Simulation summary

ordered GeTe₀.₂₅Se₀.₇₅ (space group R3m, no. 160), P = 8 GPa by DFT (PBE) -> min. optical phonon freq. at Γ (imag. as negative) 35.47 cm⁻¹
GeSiO4 (space group C2221), +1% biaxial strain in the (010) plane by DFT (PBEsol) -> min. optical phonon freq. at Γ (imag. as negative) 55.83 cm⁻¹